First-principles data

1. HfZrTi$_{2}$Te$_{8}$ (P2/m), 1:1 superlattice: HSE06+D3(BJ) calculated band gap E$_{g}$ 0.00 eV
2. Sr$_{2}$CaMgPb$_{2}$ (Pmc2$_{1}$), 1:1 superlattice: DFT-LDA (remark: doubtful: it includes the strain energy of another functional's geometry) formation energy -0.65 eV per atom
3. HfCo$_{4}$Zn (F-43m): DFT-LDA (remark: doubtful) net spin moment 0.43 μB/atom
4. Ti$_{2}$Rh (C2/m): GGA-PBEsol atomic volume 15.1 Å3/atom
5. LiBSe$_{2}$ (I-42d): GGA-PBEsol onset of the high-absorption region (α ≥ 10/μm) 3.699 eV, reflectivity R(λ = 589 nm) 23.06 %, index of refraction n for 589 nm light 2.848, 589 nm extinction coefficient 0.000, index of refraction n for 193 nm light 2.305, 193 nm extinction coefficient 2.340
6. MoWN$_{4}$ (P-6m2), 1:1 superlattice: GGA-PBEsol bulk elastic modulus 367 GPa
7. OsRuAl$_{4}$ (Pmc2$_{1}$), 1:1 superlattice: revTPSS D(E) averaged from about 0.4 eV below to about 0.4 eV above E$_{F}$ 0.384 states/eV per atom
8. NiSnBi$_{2}$ (P3m1): HSE (remark: doubtful: it includes the strain energy of another functional's geometry) formation energy 0.26 eV per atom
9. CuHg2BSe4 (I-4): MACE-MPA-0+D3(BJ) (machine-learned potential) formation energy -0.14 eV per atom
10. CoNiAlSi$_{2}$ (P2/m), 1:1 superlattice: SevenNet-l3i5 (machine-learned potential) formation energy -0.53 eV per atom
11. BaTiS$_{3}$ (barium titanium trisulfide) (Pm-3m): TM (remark: doubtful: it includes the strain energy of another functional's geometry) formation energy -1.80 eV per atom
12. MoWNi$_{6}$ (P4/mmm), 1:1 superlattice: MACE-MPA-0 (machine-learned potential) formation energy 0.03 eV per atom
13. Ca6SnGeO2 (Pmma), 2 + 2 superlattice: HSE crystal density 3.531 g/cm³, avg. NN distance r$_{NN}$ 2.575 Å, a 6.760 Å, b-axis length 4.778 Å, c lattice constant 13.51 Å, average nearest-neighbor distance around Sn (CN = 12) 3.399 Å
14. SnSeS (Pc), 2:2 superlattice: r²SCAN atomic volume 30.7 Å3/atom
15. MgCdScN (P2/c), 2:2 superlattice: GGA-PBEsol D(E) averaged from about 0.4 eV below to about 0.4 eV above E$_{F}$ 0.691 states/eV per atom
16. Pt$_{2}$Pd$_{2}$Fe$_{3}$Co$_{3}$ (Pmm2), 1:1 superlattice: GGA-PBEsol atomic volume 12.7 Å3/atom
17. K$_{2}$Na$_{2}$PoTe (P4/nmm), 2:2 superlattice: GGA-PBEsol onset of the high-absorption region (α ≥ 10/μm) 2.798 eV, reflectivity R(λ = 589 nm) 19.94 %, index of refraction n for 589 nm light 2.585, 589 nm extinction coefficient 0.252, index of refraction n for 193 nm light 0.945, 193 nm extinction coefficient 1.587
18. Ca$_{2}$Ir$_{2}$In (Immm): r²SCAN a 4.301 Å, b-axis length 5.841 Å, c lattice constant 8.796 Å, crystal density 8.707 g/cm³, avg. NN distance r$_{NN}$ 2.769 Å, average nearest-neighbor distance around Ir (CN = 3) 2.648 Å
19. Mg2Pd3Au3 (P21/m), 2 + 2 superlattice: r²SCAN average nearest-neighbor distance around Pd (CN = 12) 2.821 Å, average nearest-neighbor distance around Au (CN = 12) 2.873 Å
20. Pd$_{3}$Pt$_{3}$Cu$_{4}$ (P2/m), 1:1 superlattice: MACE-MPA-0 (machine-learned potential) Hill-averaged shear modulus G$_{H}$ 61.12 GPa, aggregate Young's modulus Y (VRH) 164.1 GPa, Poisson's ratio (Voigt–Reuss–Hill average) 0.343, longitudinal sound velocity v$_{l}$ (polycrystalline) 4.352 km/s, transverse wave speed c$_{T}$ in a polycrystalline solid 2.130 km/s, θ$_{D}$ from elastic constants 293.6 K
21. CrHfC2 (I41/amd): HSE (remark: doubtful: it includes the strain energy of another functional's geometry) formation energy -0.17 eV per atom
22. Rb$_{2}$MnCl$_{4}$ (dirubidium manganese tetrachloride) (I4/mmm): PET-OMat-S (machine-learned potential) (remark: not the ground state) formation energy -1.78 eV per atom
23. CuAlTe$_{2}$ (copper aluminium ditelluride) (I-42d): GGA-PBEsol atomic volume 26.9 Å3/atom
24. CrCoGe (P6$_{3}$/mmc): WC D(E) averaged from about 0.4 eV below to about 0.4 eV above E$_{F}$ 1.066 states/eV per atom, spin polarization near the Fermi level 26.89 %, maximum local spin moment 1.520 Bohr magnetons